1. diffusion of the Si self-interstitial along the Σ5 (310)[001] symmetric tilt grain boundary in fluorite NiSi2: RPBE (remark: not checked against measurements; the defect's lowest form includes an antisite, and might come apart) point-defect segregation energy from bulk NiSi₂ (negative if exothermic) -2.87 eV